{"compound": "MgZr₃", "space_group": "P4/mmm", "system": "Nb_Zr center (next to 12 Zr), 1 in 27", "method": "SOGGA", "substitution energy [eV]": 0.48}
{"compound": "Na₂CuF₄(010)", "space_group": "P2₁/c", "system": "13.8 Å film", "method": "r2SCAN", "surface energy σ [J/m^2]": 0.57}
{"compound": "HfZrCoNi", "space_group": "Amm2", "system": "(110) surface, 5.0 Å film", "method": "HSE06", "work function Φ [eV]": 3.87}
{"compound": "K2UF6", "space_group": "P-62m", "system": "(10-10) surface, 5.7 Å film", "method": "PBEsol", "largest local magnetic moment (spin contribution) [Bohr magnetons]": 1.664}
{"compound": "Ba₃ScHf₂O₉", "space_group": "P3̄m1", "system": "Nᵢ× center, 30-atom cell, from the pure elements", "method": "BEEF-vdW", "remark": "doubtful: it includes the strain energy of another functional's geometry", "formation energy E_f [eV]": 2.64}
{"compound": "Sc₂AgGa", "space_group": "Fm3̄m", "system": "Ag_Sc× center, 32-atom cell", "method": "r²SCAN+rVV10", "average DOS within approximately ±0.4 eV of the Fermi level [states/eV per atom]": 0.660}
{"compound": "TiTa₈(100)", "space_group": "I4/mmm", "system": "4.9 Å film", "method": "PBEsol", "work function Φ [eV]": 3.80}
{"compound": "Zr₈Ni₃Au", "space_group": "C222", "system": "Pt_Ni center (site 1 of 3), 1 in 9", "method": "r2SCAN", "average DOS within approximately ±0.4 eV of the Fermi level [states/eV per atom]": 1.102}
{"compound": "Ba₂Sc₂O₅", "space_group": "Cm", "method": "GW (G0W0@r²SCAN)", "theoretical widest band gap in the vicinity of the Fermi level [eV]": 4.064, "theoretical HOMO-LUMO energy gap ΔE_HL [eV]": 4.064}
{"compound": "Rb₂CaZnF₆", "space_group": "Fm3̄m", "system": "O_F center, 1 in 24", "method": "PBEsol", "substitution energy [eV]": 4.19}
{"compound": "In3AlAs4", "space_group": "R3m", "method": "HISS", "theoretical widest band gap in the vicinity of the Fermi level [eV]": 1.242, "theoretical HOMO-LUMO energy gap ΔE_HL [eV]": 1.242}
{"compound": "Mg8ScPt6", "space_group": "R-3", "system": "(11-20) surface, 7.7 Å film", "method": "rMS-RPBEl", "work function Φ [eV]": 3.86}